Compound & Space group & System & Method & Remark & Result \\
\hline
ReMo2Te6 & C2/m & - & r2SCAN+rVV10 & - & Re-site bond length averaged over the 10 nearest neighbours 2.927 angstrom \\
Cu$_3$Pd$_5$ & No. 123 & - & r2SCAN+SOC & - & DOS within ~0.2 eV of E$_F$ 0.915 states/eV per atom \\
ordered Cd$_{0.25}$Hg$_{0.75}$S & No. 215 & - & r²SCAN & - & compression modulus 59 GPa \\
Fe2Co5Ni & I4/mmm & -2% uniaxial strain along [001] & HSE06 & doubtful: the cells may be in different spin or electronic states, so their differences needn't come from the stated change & DOS within ~0.2 eV of E$_F$ 0.432 states/eV per atom; DOS spin polarization near E$_F$ -49.32 %; largest local spin magnetic moment μ$_{spin}$ 3.189 μ_B \\
AgCu$_3$ & No. 129 & - & TM & doubtful: it includes the strain energy of another functional's geometry & E$_{form}$ 0.06 eV/atom \\
Cu$_2$FeNi & No. 119 & - & LDA & without LO-TO splitting & maximum zone-center phonon frequency (no LO-TO splitting) 291 1/cm \\
PbSrTe$_2$ & No. 123 & on the lattice of CaPbTe2 & WC & - & theoretical band gap 0.93 eV \\
Hf$_3$O$_{10}$V$_2$ & No. 166 & - & PBEsol+DMFT & - & largest screened d-shell local moment in the paramagnetic phase 1.031 μ_B; max. d-shell μ$_{inst}$ 1.556 μ_B \\
CCr$_3$N$_5$Ti$_3$ & No. 156 & - & AM05 & - & DOS within ~0.4 eV of E$_F$ 0.643 states/eV per atom; DOS spin polarization near E$_F$ 37.43 %; largest local spin magnetic moment μ$_{spin}$ 2.119 μ_B \\
Cl$_7$InSe & No. 1 & - & r2SCAN+D3(BJ) & - & density 2.900 g cm⁻³; avg. NN distance r$_{NN}$ 2.277 angstrom; a-axis lattice constant 6.397 angstrom; lattice parameter b 8.302 angstrom; c 9.874 angstrom; In-site bond length averaged over the 4 nearest neighbours 2.376 angstrom \\
La$_3$Sn$_2$Zn$_4$ & No. 12 & - & PBEsol & - & DOS within ~0.2 eV of E$_F$ 0.643 states/eV per atom \\
ScPd6Sb & P4/mmm & +2.4% biaxial strain in the (100) plane, other dimensions held & r²SCAN & doubtful & strain energy per atom 19.54 meV/atom \\